Calculated properties

monoclinic HfZrO$_{4}$ (HZO) in Pc, tantalum–hydrogen defect pair (Ta$_{Hf}$–H$_{i}$), polar orthorhombic phase, alternating Hf and Zr (001) layers, charge state 0, C1 symmetry; HSE06 at r2SCAN's lattice; H-Ta bond distance at the defect site 1.781 Å